Simulation summary

crystal & space group & case & theory & result \\
\hline
Sr-Sn compound Sr2Sn & Pnma, no. 62 & La-for-Sr substitution (La_Sr), site 4c at 0.15 0.25 0.57 & r²SCAN with HSE06 band edges & transition level above valence band (+1/0) 0.58 eV; transition level below conduction band (+1/0) 0.01 eV \\
SrRh2O6 & P-31m & (10-11) surface, ending in 2 O over Rh, from the bulk band edges & HSE06 hybrid DFT & ionization potential 6.6 eV \\